DFT results

MACE-MPA-0 (machine-learned potential) run on tetragonal TaRu₃ [I4/mmm] finished: bulk modulus = 261 GPa
HISS run on monoclinic La₃Cu₂Sn₄ [C2/m], -2% equibiaxial strain in (100) finished: density of states within about 0.2 eV of the Fermi level = 0.318 states/eV per atom, energy relative to the unstrained cell = 11.59 meV/atom, mean in-plane stress, positive in tension = -3.614 GPa
r2SCANh run on monoclinic Ag₂HgSnSe₂Te₂ [C2] finished: computed smallest direct gap = 0.414 eV
PBEsol run on tetragonal Ti₄IrCo [P4/mmm], shear strain of +1.2% between the [100] and [001] directions finished: computed band gap = 0.00 eV